Compound & Method & Shortest interfacial C–Ru bond, adsorbate C to surface Ru [Å] & Shortest interfacial O–Ru bond, adsorbate O to surface Ru [Å] & Maximum C-C bond length within the adsorbate [Å] & Longest C-H bond length in the adsorbate [Å] & r(C–O) within the adsorbate [Å] \\
\hline
adsorbed CCHCCCH(C)O on Ru(101̄5) & rev-vdW-DF2 & 1.97 & 2.09 & 1.55 & 1.13 & 1.46 \\